{"formula": "atomic H coadsorbed with a pre-existing CH3 adlayer (5.4 nm⁻²) on Si-terminated CoSi2(111)", "case": "1.12 nm² of surface per periodic cell", "xc": "optB88-vdW//rev-vdW-DF2", "remark": "the same calculation in rev-vdW-DF2 missed its lab check on clean surfaces; the surface itself rearranges", "formation energy (against H2(g)) [eV]": -0.52, "change in adsorption energy from the clean surface (positive if weaker) [eV]": -0.21}
{"formula": "OH adsorbed on Mo(321) precovered with 3.0 (CH3)3CN per nm²", "case": "1.67 nm² cell", "xc": "optB88-vdW//rev-vdW-DF2", "remark": "the same calculation in rev-vdW-DF2 missed its lab check on clean surfaces; the layer has a lower arrangement that the search missed; the search may have missed a lower arrangement of the layer", "formation energy (against H2O(g) and H2(g)) [eV]": -1.71}
{"formula": "C on Si's site near the interface of SiO2 on 4H-SiC(11-20)", "case": "0.6 Å into the amorphous SiO2 from interface 2, at a site bonded to 1 C + 3 O, Fermi level at the VBM of 4H-SiC, against graphite and Si", "xc": "r2SCAN meta-GGA", "remark": "one site in one model; not checked against measurements", "formation energy (charge +2) [eV]": 5.51, "formation energy (charge +1) [eV]": 5.65, "formation energy (charge 0) [eV]": 5.62}
{"formula": "SiH3SiH2SiH2 adsorbed on silicon-terminated Mo3Si(110) after deposition of 8.9 at./nm² of silicon", "case": "1.35 nm² of surface per periodic cell", "xc": "RPBE//rev-vdW-DF2", "remark": "the same calculation in rev-vdW-DF2 missed its lab check on clean surfaces", "formation energy (against SiH4(g) and H2(g)) [eV]": 0.22}
{"formula": "CH3C(O)CHCCCH/Rh(100)", "xc": "rev-vdW-DF2", "remark": "this method missed its lab check", "formation energy (against CH4(g), H2O(g) and H2(g)) [eV]": 5.49}
{"formula": "SiH2I adsorbed on Si-terminated C54-TiSi2(111) precovered with 4.4 CH3CH(CH3)O per nm²", "case": "1.36 nm² cell", "xc": "r2SCAN+rVV10//rev-vdW-DF2", "remark": "the same calculation in rev-vdW-DF2 missed its lab check on clean surfaces; the surface itself rearranges; the layer rearranges into a higher form than its reference, and a lower one may exist; the layer has a lower arrangement that the search missed; the search may have missed a lower arrangement of the layer", "formation energy (against SiH4(g), HI(g) and H2(g)) [eV]": -0.63, "change in adsorption energy from the clean surface (positive if weaker) [eV]": 0.84}
{"formula": "Ni(cyclo[CCHCHCHCH])(NO) adsorbed on Ni/Si-terminated NiSi(010) (axes b < a < c)", "xc": "optB88-vdW//rev-vdW-DF2", "remark": "the same calculation in rev-vdW-DF2 missed its lab check; an adsorbate's ring lies on the surface, and has nearly left its metal", "formation energy (against Ni(s), CH4(g), NH3(g), H2O(g) and H2(g)) [eV]": 6.57}
{"formula": "Ir(PF3)4 adsorbed on Ir(111) already carrying 5.0 P adatoms per square nanometre", "case": "1.61 nm² of surface per periodic cell", "xc": "optB88-vdW//rev-vdW-DF2", "remark": "the same calculation in rev-vdW-DF2 missed its lab check on clean surfaces", "formation energy (against Ir(s), HF(g), PH3(g) and H2(g)) [eV]": -8.95}
{"formula": "interstitial O in amorphous In2O3", "case": "at a site where it rests at charge 0 as a peroxide ion, with O bonded to In at 2.15 Å, In at 2.40 Å, and O bonded to In at 2.20 Å, In at 2.23 Å, In at 2.26 Å, Fermi level at the conduction band minimum, against ½O2", "xc": "DD-PBE0", "remark": "a learned potential made the glass; not checked against measurements, and a related check on crystals missed; one site in one model", "formation energy (charge -2) [eV]": -0.59}
{"formula": "O interstitial adjacent to the Ga-terminated GaAs(001)/Al2O3 interface", "case": "1.0 Å into the amorphous Al2O3 from interface 2, the lower cation-terminated (001) face of GaAs against Al2O3, bonded to 1 Al + 2 Ga at charge +2, bonded to 1 Al + 2 Ga at charge -2, Fermi level at the VBM of GaAs, against O2 molecules", "xc": "r2SCAN meta-GGA", "remark": "one site in one model; the defect moves or rebonds away from this site; its depth differs with its charge; not checked against measurements", "formation energy (charge +2) [eV]": -1.57}
{"formula": "interstitial Ga near the interface of amorphous HfO2 on amorphous In3GaZn2O8", "case": "0.0 Å into the amorphous In3GaZn2O8 from interface 2, bonded to 4 O at charge +3, bonded to 1 Ga + 3 O at charge +1, Fermi level at the VBM of amorphous In3GaZn2O8, against α-Ga", "xc": "HSE06 hybrid DFT", "remark": "one site in one model; includes a wider rearrangement of the stack; not converged with the cell's size; a hybrid's energy for a metal is a doubtful reference; not checked against measurements", "formation energy (charge +3) [eV]": -7.30, "formation energy (charge +2) [eV]": -3.23, "formation energy (charge +1) [eV]": -1.06}
{"formula": "interstitial O near the interface of SiO2 with Al0.25Ga0.75N of either polarity", "case": "2.4 Å into the Al0.25Ga0.75N from interface 2, the N face, (000-1), of Al0.25Ga0.75N against SiO2, bonded to 2 Al + 2 Ga at charge +2, bonded to 2 Al + 1 Ga at charge -2, Fermi level at the VBM of Al0.25Ga0.75N, against O2 molecules", "xc": "r2SCAN meta-GGA", "remark": "one site in one model; includes a wider rearrangement of the stack; the defect moves or rebonds away from this site; its depth differs with its charge; not checked against measurements", "formation energy (charge +1) [eV]": -0.51}
{"formula": "atomic H adsorbate on the Al termination of Al3Ti(110) after preadsorption of Cl to an areal density of 11.4 atoms/nm²", "case": "1.4 nm² of surface per periodic cell", "xc": "r2SCAN+rVV10//rev-vdW-DF2", "remark": "the same calculation in rev-vdW-DF2 missed its lab check on clean surfaces; the surface itself rearranges; the layer rearranges into a lower form than its reference; an adsorbed state may be short-lived; the layer has a lower arrangement that the search missed; may include a further rebuilding of the surface", "formation energy (against H2(g)) [eV]": -0.37, "change in adsorption energy from the clean surface (positive if weaker) [eV]": -0.18}
{"formula": "V_Si near the Al2O3/Si(001) interface", "case": "3.0 Å into the Si from interface 2, the lower (001) face of Si against Al2O3, at a site bonded to 4 Si, Fermi level at the VBM of Si, against Si", "xc": "r2SCAN meta-GGA", "remark": "one site in one model; not converged with the cell's size; not checked against measurements", "formation energy (charge -3) [eV]": 6.18}
{"formula": "vacant As site close to the coherent, pseudomorphic In0.5Ga0.5As/InP(001) interface", "case": "9.6 Å into the In0.5Ga0.5As from interface 2, at a site bonded to 2 Ga + 2 In, Fermi level at the VBM of In0.5Ga0.5As, against grey As", "xc": "HISS", "remark": "one site in one model; not checked against measurements", "formation energy (charge +3) [eV]": 2.51, "formation energy (charge +2) [eV]": 2.70, "formation energy (charge +1) [eV]": 2.33, "formation energy (charge 0) [eV]": 3.33, "formation energy (charge -2) [eV]": 5.69}
{"formula": "V_Si near the HfO2/Si(001) interface", "case": "1.6 Å into the Si from interface 2, the lower (001) face of Si against HfO2, at a site bonded to 4 Si, Fermi level at the VBM of Si, against Si", "xc": "HISS", "remark": "one site in one model; the defect moves or rebonds away from this site; includes a wider rearrangement of the stack; not converged with the cell's size; not checked against measurements", "formation energy (charge +2) [eV]": 0.93, "formation energy (charge +1) [eV]": 1.36}
{"formula": "ZrCp adsorbed on Al-terminated D023-ZrAl3(110)", "xc": "r2SCAN+rVV10//rev-vdW-DF2", "remark": "the same calculation in rev-vdW-DF2 missed its lab check", "formation energy (against Zr(s), CH4(g) and H2(g)) [eV]": 3.96}
{"formula": "substitutional Cl on the O site in amorphous Ga-Zn-O (Ga:Zn = 1:1)", "case": "at an O site with original bond lengths of 1.86 and 1.87 Å (Ga–O) and 1.93 Å (Zn–O), EF at the CBM, relative to ½Cl2 and ½O2", "xc": "DD-PBE0", "remark": "a learned potential made the glass; not checked against measurements; one site in one model; the ion has left its site, so it's more like an interstitial near a neutral vacancy", "formation energy (charge -1) [eV]": 1.97}
{"formula": "In-on-Al substitutional defect near the amorphous Al2O3/amorphous In3GaZn2O8 heterointerface", "case": "5.3 Å into the amorphous Al2O3 from interface 1, at a site bonded to 5 O, Fermi level at the VBM of amorphous In3GaZn2O8, against tetragonal In and fcc Al", "xc": "HISS", "remark": "one site in one model; a hybrid's energy for a metal is a doubtful reference; not checked against measurements", "formation energy (charge 0) [eV]": 4.77}
{"formula": "interstitial H in amorphous In-W oxide (In:W = 14:1)", "case": "mean over sites, Fermi level at the conduction band minimum, against ½H2", "xc": "DD-PBE0", "remark": "a learned potential made the glass; not checked against measurements; single trapped electrons weren't searched, and may be lower in hybrids; some of its traps are shallow in r2SCAN, and may ionise in a larger cell", "formation energy (charge -1) [eV]": 0.42}
{"formula": "atomic Al adsorbed on Al/Rh-terminated RhAl(110) precovered with 5.9 P per nm²", "case": "1.01 nm² of surface per periodic cell", "xc": "rev-vdW-DF2", "remark": "this method missed its lab check on clean surfaces; the surface itself rearranges", "formation energy (against Al(s)) [eV]": -0.74, "change in adsorption energy from the clean surface (positive if weaker) [eV]": -0.14}
{"formula": "Ge on Si's site near the interface of amorphous SiO2 on amorphous InGaZnO4", "case": "0.2 Å into the amorphous SiO2 from interface 2, at a site bonded to 4 O, Fermi level at the VBM of amorphous InGaZnO4, against Ge and Si", "xc": "HISS", "remark": "one site in one model; not checked against measurements", "formation energy (charge 0) [eV]": 3.70}
{"formula": "interstitial O near the interface of SiO2 on Si(001) (model 2)", "case": "8.2 Å into the Si from interface 2, bonded to 2 Si at charge 0, Fermi level at the VBM of Si, against O2 molecules", "xc": "r2SCAN meta-GGA", "remark": "one site in one model; not checked against measurements", "formation energy (charge 0) [eV]": -2.89}
{"formula": "substitutional F on the O site in amorphous Ga-Zn-O (Ga:Zn = 5:1)", "case": "for EF at the conduction band minimum and ½F2 and ½O2 reservoirs, at the oxygen site formerly bound to gallium at 1.82, 1.84 and 1.95 Å", "xc": "HSE06 (relaxed in HSE06)", "remark": "a learned potential made the glass; not checked against measurements; one site in one model; may include the glass's own relaxation; includes a lasting rearrangement of the glass", "formation energy (charge +1) [eV]": -0.30}